| crystal | space group | theory | remark | V/N [Å³ per atom] |
|---|---|---|---|---|
| SrRhSn | P4/nmm, No. 129 | r²SCAN | - | 25.8 |
| Rb2CaCl2I2 | I4/mmm, No. 139 | GGA-PBEsol | - | 37.1 |
| Ta2Pt | I4/mmm, No. 139 | PET-OMAD-S (machine-learned potential) | - | 16.5 |
| Sr2Mn4Si3Ge | Amm2, No. 38 | r²SCAN | - | 19.9 |
| La4Y2Sb3P | Amm2, No. 38 | GGA-PBEsol | - | 28.8 |
| BaSrTl2I6 | R3, No. 146 | GGA-PBEsol | - | 47.5 |
| MnGaAl2 | I4/mmm, No. 139 | r²SCAN | - | 14.3 |
| PtNi2B | Cmcm, No. 63 | r²SCAN+rVV10 | - | 10.3 |
| Pd3Te3Se | Cm, No. 8 | rVV10 | - | 23.8 |
| Sr4Ag | Fdd2, No. 43 | PET-OMat-S (machine-learned potential) | - | 49.1 |
| ScTi2NbC4 | Imma | r²SCAN | - | 10.9 |
| CaZrN2 | Imma, No. 74 | r²SCAN | - | 13.1 |
| Zr12O3N | P312, No. 149 | vdW-DF3-opt1 | - | 17.6 |
| Cs2K2Ta3BiO12 | Fmmm, No. 69 | r²SCAN | - | 13.8 |
| Au5In2Sb2 | P-3m1, No. 164 | r²SCAN | - | 22.6 |
| Cu3Au-type PtCu3 | - | r²SCAN | - | 12.5 |
| Zr7ScPb8 | Cm, No. 8 | PET-OMAD-S (machine-learned potential) | - | 24.0 |
| Fe6AlGaSi4 | P6/mmm, No. 191 | PET-OMat-S (machine-learned potential) | - | 13.5 |
| K2SrZn2S4 | C2/m, No. 12 | PET-OMat-S (machine-learned potential) | - | 26.4 |
| Cd2ZnTe3 | Cc | GGA-PBEsol | - | 32.0 |
| Nb4Ir4Ga2BiSb | I-4, No. 82 | MACE-MPA-0+D3(BJ) (machine-learned potential) | - | 19.3 |
| Ba5Sr3Ca2Zn2 | Imm2, No. 44 | GGA-PBEsol | - | 44.4 |
| Ta2IrNiSi4 | Pm, No. 6 | MACE-MPA-0 (machine-learned potential) | doubtful: it relaxed to a cell whose proportions differ from the given one's by over 8% | 14.5 |
| BaTaO3 | Pm-3m, No. 221 | MACE-MPA-0 (machine-learned potential) | - | 14.1 |